{"formula": "InAlP2 (P-4m2) with Sn on 12.5% of the In sites (1.4×10²¹ cm⁻³)", "case": "ordered alloy, periodic array of neutral dopants, at the undoped r2SCAN lattice, no spin-orbit coupling", "xc": "LAK on r2SCAN geometries", "remark": "not checked against measurements; its carriers are neither clearly free nor bound", "calculated mean energy of the majority-spin Sn s level in the gap relative to the VBM [eV]": 2.24, "calculated E_min − E_VBM of the majority-spin Sn s in-gap band [eV]": 1.96, "calculated majority-spin Sn s gap-level top, E − E_VBM [eV]": 2.41, "occupancy of the majority-spin Sn s-like gap state [%]": 86, "Sn-projected weight of the majority-spin Sn s level within the bandgap [%]": 29}
{"formula": "a Ge vacancy near the interface of SiO2 on relaxed Si0.25Ge0.75(001)", "case": "6.1 Å into the Si0.25Ge0.75 from interface 2, at a site bonded to 3 Ge + 1 Si", "xc": "TASK", "remark": "one site in one model; shallow levels aren't counted; a nearby site is lower; a lower state of another sort isn't counted", "stable defect charge at E_F − E_V = 0, with E_V that of Si₀.₂₅Ge₀.₇₅ [e]": 0.00, "equilibrium charge state with E_F at the conduction band edge of Si₀.₂₅Ge₀.₇₅ [e]": -2}
{"formula": "PtF₆(g) + 3 SiH₄(g) → Pt(s) + 3 SiF₂(g) + 6 H₂(g)", "xc": "optB88-vdW//rev-vdW-DF2", "remark": "this method missed its lab check, putting depositions too far uphill", "E_elec(products) − E_elec(reactants) [eV]": -11.84, "reaction free energy ΔG(T = 200 °C, p_i = 1 bar for each gas) [eV]": -15.31, "reaction free energy ΔG(T = 300 °C, p_i = 1 bar for each gas) [eV]": -15.97, "reaction free energy ΔG(T = 400 °C, p_i = 1 bar for each gas) [eV]": -16.63}
{"formula": "reaction HCOOH* → HCO* + OH* on Rh(111) precovered with 2.5 Me-amd per nm²", "case": "1.57 nm² cell, Me-amd: N,N'-dimethylacetamidinate", "xc": "optB88-vdW//rev-vdW-DF2", "remark": "the same calculation in rev-vdW-DF2 missed its lab check on clean surfaces' barriers; the barrier may be too high, as the path starts above the reactants' lowest state; the clean surface's value is doubtful; the clean surface's cell may differ in width", "difference in gas-referenced transition-state energy between the covered and clean surfaces (covered − clean) [eV]": -0.16}
{"formula": "low-density amorphous structure of InGaZnO₄ at 4.75 grams per cubic centimetre", "case": "O atom (of a hydroxyl; neighbours In at 2.13 Å (which has 5 O), In at 2.14 Å (6 O); H at 0.965 Å; 0.96 Å from the defect) at interstitial H (charge +1; as a hydroxyl; nearest metals In at 2.6 Å, In at 2.7 Å, Zn at 3.0 Å, Zn at 3.6 Å and Zn at 3.8 Å), 1 eV broadening, energies calibrated against the measured ZnO peak", "xc": "r2SCAN with a full core hole", "remark": "not checked against measurements; a learned potential made the glass", "O K-edge XANES peak height (absolute cross section, peak 1 of 3) [Mb]": 1.78, "σ_peak (O K-edge, 2nd of 3 peaks) [Mb]": 0.61, "O K-edge XANES intensity at the top of peak 3 of 3 (as a cross section) [Mb]": 0.77}
{"formula": "Se-doped AlN (P63mc, 6.25% of N sites substituted, 3.0×10²¹ cm⁻³)", "case": "periodic charge-neutral doping, pristine r2SCAN lattice constants, SOC not included", "xc": "LAK on r2SCAN geometries", "remark": "not checked against measurements; the structure may be peculiar to so small a cell", "calculated mean energy of the lowest majority-spin impurity band in the gap above the valence band edge [eV]": 0.14, "calculated bottom of the lowest majority-spin impurity band in the gap, above the valence band edge [eV]": -0.27, "calculated top of the lowest majority-spin impurity-derived gap band above E_v [eV]": 0.50, "occupation of the lowest majority-spin impurity-derived band between the VBM and CBM [%]": 100, "PDOS weight on Se of the lowest majority-spin in-gap impurity state [%]": 34, "projection onto Se's neighbours of the lowest-lying spin-majority in-gap impurity band [%]": 11}
{"formula": "pristine (1̄11) facet of m-ZrO₂", "case": "Al atom (bonded to 3 C, and to O of the surface) of intact adsorbed AlEt3, 0.75 nm⁻² coverage", "xc": "r2SCAN ΔSCF on r2SCAN+rVV10 geometries", "remark": "not checked against measurements", "binding-energy shift of the Al 2p3/2 photoelectron peak relative to the Al site with 3 Al–C bonds in the gas-phase AlEt3 precursor [eV]": -1.72, "initial-state part of the Al 2p3/2 shift (relative to Al bonded to 3 C in gaseous AlEt3) [eV]": -0.38, "final-state (screening) part of the Al 2p3/2 shift (relative to Al bonded to 3 C in gaseous AlEt3) [eV]": -1.34}
{"formula": "A-type La₂O₃", "case": "N–vacancy complex (NO–VO), spin-1/2 complex with charge 0 and roughly Cs symmetry, on one O site with 6 bonds to La averaging 2.73 Å and another with 4 averaging 2.39 Å", "xc": "DD-PBE0 on HSE06 geometries", "combined contribution of all lanthanum atoms to the net spin magnetisation [electrons]": 0.74, "combined contribution of all nitrogen atoms to the net spin magnetisation [electrons]": 0.03, "combined contribution of all oxygen atoms to the net spin magnetisation [electrons]": 0.23}
{"formula": "Bi6 cluster on Ag(111)", "case": "minimum-energy configuration found, non-reacted with the surface", "xc": "PBEsol", "remark": "the same calculation in r2SCAN+rVV10 missed its lab check; a larger cell may hold a lower, longer shape", "cluster binding energy per atom vs. separated adatoms on the surface (positive = bound) [eV]": 0.45, "energy cost of splitting off one atom as an isolated adatom [eV]": 0.53, "binding energy per atom relative to free atoms (positive = bound) [eV]": 3.25, "energy required to break up into separate 4- and 2-atom clusters on the surface [eV]": 0.46, "energy required to break up into separate 3- and 3-atom clusters on the surface [eV]": 0.05}
{"formula": "SiH₄* → SiH₃* + H* on O-precovered, Si-terminated Mo₃Si(110) (17.7 O/nm²)", "case": "lateral cell area: 1.35 nm²", "xc": "optB88-vdW//rev-vdW-DF2", "remark": "the same calculation in rev-vdW-DF2 missed its lab check on clean surfaces' barriers; the layer has a lower arrangement that the search missed; the surface itself rearranges; the layer rearranges into a lower form than its reference; may include a further rebuilding of the surface; a reactant or product has no intact minimum", "apparent activation barrier, referenced to the gas-phase reactant [eV]": 1.58, "difference in gas-referenced transition-state energy between the covered and clean surfaces (covered − clean) [eV]": 2.63}
{"formula": "a-In-Zn-O (cation ratio In:Zn = 1:3)", "case": "O atom (bonded to 2 In and 1 Zn at 1.93 to 2.10 Å), quenched, defect-free, sample ID 5", "xc": "HSE06 on r2SCAN geometries", "remark": "such values missed their lab check; a learned potential made the glass", "¹⁷O NMR quadrupolar coupling parameter C_Q [MHz]": 5.70}
{"formula": "unmodified iridium (111)", "case": "ordered monolayer of the sulfonic acid C12H26O3S (R-SO3H → RSO3* + ½ H2, R = dodecyl), packing density 4.49 molecules/nm², 2 per supercell", "xc": "r2SCAN+rVV10 on rev-vdW-DF2 geometries", "remark": "not checked against measurements; a thicker slab probably binds a little more strongly", "reaction energy per molecule relative to the uncoated surface and gas-phase molecules (negative = favorable) [eV]": -2.14}
{"formula": "cyclo[CH2CH2CH2CHCH] adsorbed on Al-terminated Ni2Al3(10-11)", "xc": "detailed balance with unit sticking on rev-vdW-DF2", "remark": "this method missed its lab check on binding energies", "log10 k_des (s⁻¹) at 200 °C": 0.6, "log10 k_des (s⁻¹) at 300 °C": 3.6, "log10 k_des (s⁻¹) at 400 °C": 5.6}
{"formula": "Si–O bond cleavage in Si(OH)₃-OH by F⁻ in aqueous solution", "case": "6 additional explicit H₂O, etchant at 1 mol L⁻¹, associative reaction path", "xc": "B3LYP-D4/C-PCM", "remark": "this method missed its lab check", "ΔG(lower → upper point) at T = 25 °C using the barrier-determining pair from ωB97M-V [kJ/mol]": 66.6}
{"formula": "Bi adatom on suspended single-layer 1H-MoS₂ with a single Re_Mo substitution", "xc": "r2SCAN+rVV10", "remark": "this method missed its lab check; may not be converged", "depth of the deepest binding site below the free-atom energy (positive if bound) [eV]": 0.44, "energy change from an adatom on the pristine sheet to the most stable site [eV]": -0.11}
{"formula": "the second intermediate in the aqueous oxidation of the Ga-P bond of Ga(OH)2(H2O)-PH2 (a cluster model of GaP) by H2O2", "case": "1 further explicit water, etchant at 1 mol/L, multistep oxidation; at this point: with the bond whole and a new group other than water on the metal", "xc": "ωB97M-V/SMD//B3LYP-D4", "Wiberg index of the scissile Ga–P bond to the leaving group": 0.45, "IAO net charge q(Ga) of the central atom [e]": 1.21, "IAO partial charge of the leaving phosphorus atom [e]": 0.23}
{"formula": "rhombohedral LaAlO3", "sg": "R-3c", "case": "Sb on Al's site, in its lowest form at each charge", "xc": "HSE06", "remark": "rough, as the host's stress is far from linear; not checked against measurements", "pressure derivative of the (+2/0) level position above the valence-band maximum [meV/GPa]": 36, "pressure coefficient of E_C − ε(+2/0) [meV/GPa]": -45}
{"formula": "bond-breaking step HCOOH* → HCOO* + H* on chlorine-precovered molybdenum (321), 7.2 Cl nm⁻²", "case": "lateral cell area: 1.11 nm²", "xc": "harmonic transition-state theory on RPBE//rev-vdW-DF2", "log10 of the reverse rate coefficient in s⁻¹ per surface site at 300 °C, for unit coverages of the reacting species": 4.3}
{"formula": "2H-WSe2 (P63/mmc) with Te on 2.08% of the Se sites (6.7×10²⁰ cm⁻³)", "case": "bulk layered crystal, periodic array of neutral dopants, at the undoped r2SCAN+rVV10 lattice, no spin-orbit coupling", "xc": "HSE06 on r2SCAN+rVV10 geometries", "remark": "not checked against measurements", "free carriers per dopant in the host bands": 0.00, "calculated band gap of the pristine host [eV]": 1.497, "calculated lowest unoccupied minus highest occupied band energy in the doped supercell over the k-point set [eV]": 1.472}
{"formula": "SiH₃Cl(ads) → SiH₃(ads) + Cl(ads) on Si-terminated CoSi₂(111), iPr-dad-precovered at 0.7 nm⁻²", "case": "1.49 nm² cell, iPr-dad: 1,4-diisopropyl-1,4-diazabutadiene", "xc": "optB88-vdW//rev-vdW-DF2", "remark": "the same calculation in rev-vdW-DF2 missed its lab check on clean surfaces' barriers", "activation barrier relative to the adsorbed reactant [eV]": 0.90, "activation barrier for the back reaction starting from separately adsorbed products [eV]": 1.62, "apparent activation barrier, referenced to the gas-phase reactant [eV]": 0.41}
{"formula": "Ru", "sg": "P63/mmc", "case": "Mn-Mn pair (Mn on Ru's site), 96-site supercell, 4.69 Å apart, on lattice sites 4.69 Å apart, sharing 2 host neighbours, antiparallel moments", "xc": "r²SCAN", "remark": "not checked against measurements; the functionals find different magnetic states; this functional magnetizes the host in some of these cells, perhaps spuriously", "E_↑↑ − E_current [eV]": 0.052}
{"formula": "amorphous In-Ga-Zn-O (In:Ga:Zn = 2:1:3)", "case": "Zn atom (bonded to 3 O at 1.81 to 2.02 Å), quenched, defect-free, sample ID 5", "xc": "HSE06 on r2SCAN geometries", "remark": "such values missed their lab check; a learned potential made the glass", "⁶⁷Zn quadrupolar coupling constant C_Q [MHz]": 52.3}
{"formula": "4H-SiC", "case": "Ge–H complex (Ge_Si–Hᵢ), k-type Si site, M = 0 μB (q = +1), M = 1 μB (q = 0), metastable structure at q = +1", "xc": "DD-r2SCAN", "remark": "one charge is never the lowest (negative U); one vibration describes it poorly; from an extrapolated curve; such barriers missed their lab check, and real ones can be far lower", "electron capture barrier E_b (classical, CCD, initial charge state q = +1) [eV]": 0.13, "non-radiative electron-capture barrier by Marcus theory, starting from charge state +1 [eV]": 0.14, "Marcus barrier for hole capture in charge state 0 [eV]": 0.01}
{"formula": "first intermediate in the aqueous cleavage of the Ge-Ge bond of GeH2-Ge on an edge of a ten-atom cage cut from germanium and capped with H, as on a (100) face (a cluster model of germanium) by water", "case": "3 further explicit waters, in pure water, direct path with no adduct; at this point: with the bond broken and a new group on the center", "xc": "ωB97M-V/SMD//B3LYP-D4", "IAO net charge q(Ge) of the central atom [e]": 0.68, "IAO partial charge of the leaving germanium atom [e]": -0.38, "bond order (Wiberg) of the new Ge–O linkage": 0.69}
{"formula": "hexagonal NbSi₂", "sg": "P6₂22", "case": "C trapped at a vacancy of Si, C coordinated by 3 Si", "xc": "PBEsol on rescaled r2SCAN geometries", "remark": "not checked against measurements", "vacancy trapping energy of interstitial carbon neglecting zero-point energy (positive when trapping is favorable) [eV]": 1.73, "vacancy trap binding energy for the carbon interstitial (attraction positive, r2SCAN ZPVE included) [eV]": 1.72}
{"formula": "an O vacancy with added NH near the interface of amorphous SiO2 on amorphous InGaZnO4", "case": "2.2 Å into the amorphous InGaZnO4 from interface 1", "xc": "r²SCAN", "remark": "one site in one model; a lower structure may be missing; not checked against measurements", "binding energy with respect to the gas-phase NH radical (positive when bound) for a Fermi level in the middle of the amorphous InGaZnO₄ band gap [eV]": 3.17, "E_bind relative to a free NH radical (Fermi energy at the CBM of amorphous InGaZnO₄, positive for exothermic binding) [eV]": 4.68}
{"formula": "bare β-Si3N4(0001)", "case": "surface Si atom (bonded to 3 N, and to O of the adsorbate; 0.3 Å below the adsorbate-free surface's top heavy atom) beside reacted HCOOH (split into OH (on Si) and CHO (on N and Si)), coverage 0.67 per nm²", "xc": "r2SCAN on r2SCAN+rVV10 geometries", "remark": "the surface is metastable, as it has a lower form; other products may be lower", "Bader charge on Si in the ground state [e]": 3.08, "Bader charge of Si with the core hole (hole charge included) [e]": 3.07}
{"formula": "reaction Ru(chd)(CO)* → Ru(chd)* + CO* on Ru/Si-terminated CsCl-type RuSi(110) precovered with 14.4 Si per nm²", "case": "0.97 nm² cell, chd: 1,3-cyclohexadiene", "xc": "harmonic transition-state theory on r2SCAN+rVV10//rev-vdW-DF2", "remark": "the same calculation in rev-vdW-DF2 missed its lab check on clean surfaces' barriers; the surface itself rearranges; the saddle has no imaginary mode on a rigid slab", "log₁₀ of the forward rate constant k_f (s⁻¹) at 200 °C": 0.6, "log₁₀ of the forward rate constant k_f (s⁻¹) at 300 °C": 2.7, "log₁₀ of the forward rate constant k_f (s⁻¹) at 400 °C": 4.1}
{"formula": "rearranged form of amorphous HfO2 with F, then modified (added HF: 1.7 per nm²)", "case": "recoil ejection of H2O from the surface, COM kick to H₂O along the outward normal, E_recoil = 1.717 eV, 1 O-Hf bond to slab, group's O at depth 0.58 Å from topmost atom, A_cell = 1.19 nm², T = 0 K, one run", "xc": "r2SCAN molecular dynamics", "remark": "may be off, as the trajectory didn't conserve energy well; a learned potential made the glass", "H₂O restoring force (t = 13.3 fs) [eV/Å]": 1.15, "H₂O restoring force (t = 28.3 fs) [eV/Å]": 0.80, "H₂O restoring force (t = 47.8 fs) [eV/Å]": 0.42, "H₂O restoring force (t = 71.8 fs) [eV/Å]": 0.19}
{"formula": "cubic Y2O3", "sg": "Ia-3", "case": "Ge on Y's site next to interstitial O, charge 0, spin 1/2, on the Y site with 6 O at a mean 2.28 Å, about C1 symmetry, nucleus: O with 3 Y at 2.17 to 2.44 Å and 1 O at 2.19 Å, part of the defect and with the most spin", "xc": "DD-PBE0 on HSE06 geometries", "remark": "this charge is never the stable one", "isotropic hyperfine interaction with the oxygen-17 nucleus [MHz]": -47.8, "anisotropic ¹⁷O hyperfine coupling constant b (A∥ = a + 2b) [MHz]": -122, "¹⁷O C_Q [MHz]": -12.8, "spin density integrated over the atom's Voronoi cell [electrons]": 0.778}
{"formula": "amorphous SiO₂ surface with an F coverage of 4.1 nm⁻²", "case": "ligand transfer F* + AlH(CH3)2 → H* + AlF(CH3)2, which hands H to a top Si atom (originally bonded to 3 O and 1 F), A = 1.45 nm² per surface cell", "xc": "r2SCAN+rVV10", "remark": "one patch of a glass that a learned potential made; the surface is metastable, as it has a lower form", "Bader atomic charge of the reacting silicon atom in the transition-state structure [e]": 3.31, "Bader atomic charge of the reacting fluorine atom in the transition-state structure [e]": -0.91, "Bader atomic charge of the reacting aluminum atom in the transition-state structure [e]": 2.40, "Bader atomic charge of the reacting hydrogen atom in the transition-state structure [e]": -0.77}
{"formula": "c-BN", "case": "Ti dopant on a B site (TiB), charge -1, spin 1, about Td symmetry, nucleus: N with 3 B at 1.49 Å and 1 Ti at 1.89 Å, 1.89 Å from the atom with the most spin, mean of 4 alike", "xc": "HSE06", "a_iso(¹⁴N) [MHz]": -3.06, "dipolar hyperfine coupling T of ¹⁴N (A∥ = A_iso + 2T) [MHz]": -0.04, "¹⁴N nuclear quadrupole coupling constant [MHz]": -3.41, "η_Q": 0.00, "spin density integrated over the atom's Voronoi cell [electrons]": 0.041, "atomic s spin population ρ_s (PAW sphere) [electrons]": -0.002}